HSEsol run on LiCa2AgCl6 (lithium calcium silver chloride) in No. 146, at 2 GPa finished: calculated electronic band gap = 5.21 eV
HSE06 run on RbTlAg2Te2 (rubidium thallium silver telluride) in No. 58, P2/m order with 75% unlike pairs (remark: doubtful: a label or description may not fit the structure that was computed) finished: calculated electronic band gap = 1.27 eV